When ScIn4GaN6 (space group C2/m) (-2.4% biaxial strain in the (001) plane, other dimensions held) is calculated with MACE-MPA-0 (machine-learned potential), the energy relative to the unstrained cell is 19.10 meV/atom and the mean in-plane stress, positive in tension is -11.15 GPa. We ran PET-OMat-S (machine-learned potential) on MnCoNi2 (space group Pmm2) (-1.5% biaxial strain in the (001) plane) and found that its energy relative to the unstrained cell is 3.075 meV/atom and its mean in-plane stress, positive in tension is -3.112 GPa. When TiMoC (space group P3m1) (+2.4% biaxial strain in the (10-10) plane, other dimensions held) is calculated with PET-OMat-S (machine-learned potential), the energy relative to the unstrained cell is 21.84 meV/atom and the mean in-plane stress, positive in tension is 10.97 GPa. When ZrVSi (space group P4/nmm) (+3% shear strain between [001] and [100]) is calculated with PET-OMAD-S (machine-learned potential), the energy relative to the unstrained cell is 3.967 meV/atom and the shear stress is 2.697 GPa. We ran GGA-PBEsol on In4AlGaAs2Sb4 (space group Cm) (+1% biaxial strain in the (010) plane, other dimensions held) and found that its energy relative to the unstrained cell is 2.094 meV/atom and its mean in-plane stress, positive in tension is 1.112 GPa. We ran PET-OMAD-S (machine-learned potential) on K3BiNb2O9 (space group P4mm) (+3.6% biaxial strain in the (001) plane) and found that its energy relative to the unstrained cell is 35.72 meV/atom and its mean in-plane stress, positive in tension is 10.97 GPa. We ran PET-OMat-S (machine-learned potential) on SiSn (space group F-43m) (+1% uniaxial strain along [111]) and found that its energy relative to the unstrained cell is 0.840 meV/atom and its uniaxial stress, positive in tension is 0.994 GPa. When NiAs-type PtSn (-2% uniaxial strain along [1-100]) is calculated with MACE-MPA-0 (machine-learned potential), the energy relative to the unstrained cell is 2.038 meV/atom and the uniaxial stress, positive in tension is -1.552 GPa.